DFT results

Compound	Method	Remark	Em^vac along [001] for Al [eV]	Em^vac along [1-20] for Al [eV]	Al self-interstitial migration energy along [001] [eV]
Σ5 (210)[001] STGB self-diffusion in fcc Al	DFT-r2SCAN	this method missed its lab check	0.37	0.37	0.38